Calculations on the band of the bend of OH bonded to Mg and Si (the higher in wavenumber of 2 such; one mode per cell) at the reacting site after the step Mg-O-H* + HfCl4 → Mg-O-HfCl3* + HCl (earlier: MgCp2 binds at O-H and loses Cp as CpH, then H2O replaces the grafted group's Cp with OH, releasing CpH) on hydroxylated α-cristobalite SiO2(101) (single silanols, 4.9 OH/nm²) (cell area 1.6 nm²) with PBEsol (remark: not checked against measurements; the product may have lower forms) yield an IR intensity per cell with the field normal to the surface of 4.4 km/mol. With r2SCAN+rVV10, we obtain for the band of the symmetric Ru-Si stretch of Si bonded to three Ru (one mode per cell) at the reacting site after the step SiH2* → SiH* + H* (earlier: SiH4 dissociates at its bond to H, then the fragment gives H to the face) on pristine Ru(0001) (cell area 1.0 nm²) (remark: not checked against measurements; one H had left the Si atom beforehand, which the equation doesn't show; the product may have lower forms) an IR intensity per cell with the field normal to the surface of 0.5 km/mol. With rev-vdW-DF2, we obtain for the band of the bend of OH bonded to Al and Zn (mixed with the bend of OH bonded to two Zn; the higher in wavenumber of 2 such; one mode per cell) at the reacting site after the step O-AlCl2* + H2O → O-AlCl(OH)* + HCl (earlier: AlCl3 monomer binds at O-H and loses Cl as HCl) on amorphous InGaZnO4 with a surface OH density of 6.9 nm⁻² (cell area 1.2 nm²) (remark: not checked against measurements; one small patch, and a learned potential made the glass; the product may have lower forms) an IR intensity per cell with the field normal to the surface of 27 km/mol. With r2SCAN+rVV10, we obtain for the band of the bend of SiH bonded to four Mo (the lower in wavenumber of 2 such; one mode per cell) at the reacting site before the step SiH2* → SiH* + H* (earlier: SiH4 dissociates at its bond to H, then the fragment gives H to the face) on bare Mo(110) (1.1 nm² cell) (remark: not checked against measurements) an IR intensity per cell with the field normal to the surface of 0.0 km/mol. With rev-vdW-DF2, we obtain for the band of the Si-Cl stretch of Cl bonded to Si (one mode per cell) at the reacting site before the step Cl* + H* → HCl(g) (with both atoms from the first of two neighbouring top atoms that aren't dimerised (SiH-Cl and GeH-H); each site atom also has an outer H) on otherwise H-covered Si(001)-2×1 (2.4 nm² cell) (remark: not checked against measurements) an IR intensity per cell with the field normal to the surface of 22 km/mol. Calculations on the band of the antisymmetric deformation of CH3 bonded to Si (6 modes per cell) at the reacting site before the step O-SiMe3* + Al2Me6 → O-Al2Me5* + SiMe4 (earlier: SiMe3(NMe2) binds at O-H and loses NMe2 as HNMe2) on hydroxylated α-Al2O3(0001) surface with 15.3 bridging OH groups per nm² (cell area 1.4 nm²) with PBEsol (remark: not checked against measurements) yield an IR intensity per cell with the field normal to the surface of 11 km/mol. With PBEsol, we obtain for the band of the antisymmetric Si-C stretch of CH3 bonded to Si (mixed with the rock of CH3 bonded to Si; the lower in wavenumber of 2 such; one mode per cell) at the reacting site after the step N-H* + SiMe3(NMe2) → N-SiMe2(NMe2)* + CH4 on β-Si3N4(0001) with 6.0 NH2/nm² and 6.0 NH/nm² (cell area 1.5 nm²) (remark: not checked against measurements; the product may have lower forms) an IR intensity per cell with the field normal to the surface of 0.0 km/mol. With rev-vdW-DF2, we obtain for the band of the bend of OH bonded to Si (the higher in wavenumber of 2 such; one mode per cell) at the reacting site before the step O-H* + HfCl4 → O-HfCl3* + HCl on 4H-SiC(0001):OH (1 OH per top Si) (cell area 1.0 nm²) (remark: not checked against measurements; an idealized termination) an IR intensity per cell with the field normal to the surface of 330 km/mol. Calculations on the band of the skeletal bend at Si bonded to C, two Cl and two O (one mode per cell) at the reacting site after the step O-H* + Si(nPr)Cl3 → O-Si(nPr)Cl2* + HCl on hydroxylated monoclinic HfO2(-111), with 2.3 terminal OH and 2.3 bridging OH per nm² (1.3 nm² cell) with PBEsol (remark: not checked against measurements; the product may have lower forms; rough, from few k-points) yield a total in-plane IR intensity per cell (both components added) of 25 km/mol. Calculations on the band of the Ge-S stretch of S bonded to Ge and Hf (mixed with the Hf-S stretch of S bonded to Ge and Hf; one mode per cell) at the reacting site after the step S-H* + Hf(NMe2)4 → S-Hf(NMe2)3* + HNMe2 on Ge(100)-(2×1):H,SH (one of each per dimer, SH at the same end of every dimer in a row) (cell area 1.3 nm²) with rev-vdW-DF2 (remark: not checked against measurements; the product may have lower forms) yield an IR intensity per cell with the field normal to the surface of 41 km/mol.